Computed values

Sn3Te2I2 in R-3m by r²SCAN+rVV10 → effective hole mass m_h* along the direction of largest mass 0.70 mₑ, energy separation between the highest and second-highest valence bands at the VBM k-point 1.09 eV, smallest vertical gap to the next band up among states near the conduction band edge 0.22 eV, closest approach in energy of the top valence band to the next lower band around the VBM 0.75 eV, average in-plane electron effective mass 0.22 mₑ
Cs2NaYCl6 in Fm-3m by r²SCAN → high-frequency dielectric constant 2.70
KMn2SbSe in Cmcm by r²SCAN+rVV10 → total magnetic moment per atom 0.0 μB/atom
L12 Cu3Al by GGA-PBEsol → density 7.55 g cm⁻³, density of states at the Fermi energy 0.30 per eV per atom
Au4Sn5 in R3m by r²SCAN+rVV10 → volume per atom 23 Å3/atom
LuAlO3 (LuAP) in R3c by r²SCAN → calculated smallest direct band-gap energy E_g,dir 6.07 eV
TlCrSe2 in R3m by r²SCAN → density 7.29 g cm⁻³, formation energy ΔE_cp relative to the most competing phases -4 meV/atom, atomization energy per atom 3.38 eV/atom, density of states at the Fermi energy 0.06 per eV per atom
BiMgO2Br in Cmcm by HSE → high-frequency dielectric constant 4.28, lowest optical phonon frequency at Γ 27 cm⁻¹, top of the phonon spectrum at Γ with the LO–TO correction applied 625 cm⁻¹
CaNi4B in P6/mmm by r²SCAN → total magnetic moment per atom 0.0 μB/atom
SrZnSiSe4 in Ama2 by at 0 K, r²SCAN → max. clamped EO coefficient r_ij 2.56 pm/V, largest product of refractive index cubed and clamped Pockels coefficient 31.5 pm/V, clamped (n³r/ε)_max with ε along the field 3.66 pm/V
CeCoIrSi2 in I-4m2 by r²SCAN → total magnetic moment per atom 0.0 μB/atom
Hf4CN3 in I4/mmm, wavelength: 800, thickness: 10 by PBEsol, for the best-conducting or the mean polarisation → lowest plasmon excitation energy (polarization-averaged or polarized along the best-conducting direction) 2.75 eV
La2MgGeO6 in R-3 by a calculation of effective masses (r²SCAN on HSE06's structure, without spin-orbit coupling) → mean hole effective mass m_h* 1.88 mₑ, DOS effective mass of electrons m_de 3.52 mₑ, electron effective mass in the lightest direction 2.10 mₑ, heaviest principal electron mass 2.32 mₑ, splitting between the lowest and next conduction bands at the conduction band minimum 0.00 eV, hole density-of-states effective mass 8.93 mₑ
MoBe4C3 in R-3m by the learned potential PET-MAD, at its own relaxed structure and not DFT's → equilibrium volume predicted by a machine-learned interatomic potential 7.67 Å3/atom, MLIP formation energy (MLIP-relaxed structures) -0.165 eV/atom, formation energy with respect to competing phases, with relaxations and energies from the same ML interatomic potential 86 meV/atom
LiMgIrAl in F-43m by r²SCAN → room-temperature resistivity 6 μΩ-cm
Nb4O9I2 in Imm2 by r²SCAN+rVV10 → volume per atom 17 Å3/atom